Calculated properties

## tetragonal LaPbO2Br [I4mm]
DFT-PBEsol results
softest optical mode frequency at q = 0 (negative if unstable): 65.94 1/cm
average high-frequency dielectric constant: 5.169
n_avg (long-wavelength limit, mean over directions): 2.274
optical anisotropy Δn (ne − no): -0.092

## AsOF [P-1], at 4 GPa
SevenNet-l3i5+D3(BJ) (machine-learned potential) results
remark: without LO-TO splitting
top zone-centre optical mode: 693 1/cm

## rhombohedral PtNi3Se6 [R3]
DFT-PBEsol results
softest optical mode frequency at q = 0 (negative if unstable): 96.90 1/cm

## orthorhombic V3Ge2Sn [Imm2]
PET-OMat-S (machine-learned potential) results
remark: doubtful: it relaxed to a cell whose proportions differ from the given one's by over 8%; without LO-TO splitting
top zone-centre optical mode: 337 1/cm

## monoclinic BeSiBiSb [Cc]
AM05 results
mean atomic volume: 25.7 A^3/atom

## Rh10SnPb [C2/m]
r2SCAN+rVV10 results
heat of formation: -0.06 eV atom⁻¹

## tetragonal Sr2FeO2F2 [I4/mmm], [110] axis strained uniaxially by -1.2%
TM results
magnetic moment per atom: 0.50 Bohr magnetons per atom

## BeZn5SSe5 [Pm], at 0.5 GPa
MGGAC results
calculated smallest direct gap: 2.974 eV

## cubic MgZrPd2 [Fm-3m]
rVV10 results
heat of formation: -0.69 eV atom⁻¹

## SnSiGe2 [P3m1], at 6 GPa
WC results
DOS within ~0.2 eV of EF: 0.117 states/eV per atom

## orthorhombic Ti3C [Cmmm]
DFT-PBEsol results
heat of formation: -0.44 eV atom⁻¹

## monoclinic LaSc2In2N5 [C2/m]
DFT-r2SCAN results
θD from the mean sound velocity: 482.9 K

## orthorhombic TiCo5 [Cmmm]
DFT-r2SCAN results
remark: doubtful
DOS within ~0.4 eV of EF: 0.713 states/eV per atom
near-EF spin polarization: -56.50 %
largest atomic spin magnetic moment: 1.776 Bohr magnetons

## tetragonal NiSi [P4/nmm], with the lattice vectors of PdSi
SCAN results
DOS within ~0.2 eV of EF: 0.369 states/eV per atom
average Fermi velocity: 5.263 10⁵ m/s

## cubic Fr2MnI6 [Fm-3m]
PBEsol+U results
magnetic moment per atom: 0.35 Bohr magnetons per atom

## orthorhombic MgTiO3 [Cmcm], with the lattice vectors of MgSiO3
DFT-r2SCAN results
softest optical mode frequency at q = 0 (negative if unstable): 59.25 1/cm